At the DFT (PBEsol) level, BaAg2Sb2 in Cmme shows a density of states within about 0.4 eV of the Fermi energy of 0.309 states/eV per atom.

At the r2SCAN meta-GGA level, a neutral Ba vacancy defect (Vac_Ba) (site 2 of 2) in Ba2PtNi in R3m, no. 160 (28-atom host supercell) shows a density of states within about 0.4 eV of the Fermi energy of 0.657 states/eV per atom, a spin polarization near the Fermi level of -4.00 %, a total magnetic moment per cell of 2.488 μB and a highest spin magnetic moment among all atomic sites of 0.468 μB.

At the DFT (PBEsol) level, a Bi-for-Zr substitution (Bi_Zr) (site 2 of 4) in Zr5Te6 in P-3m1, no. 164 (site fraction 1/15) shows a density of states within about 0.4 eV of the Fermi energy of 0.596 states/eV per atom.

At the DFT-LDA level, 2H-NbSe2 in P63/mmc, no. 194 (remark: doubtful: the cells may differ in a second way, such as a distortion that only some of them made, so their differences needn't come from the stated change) shows a density of states within about 0.4 eV of the Fermi energy of 0.742 states/eV per atom.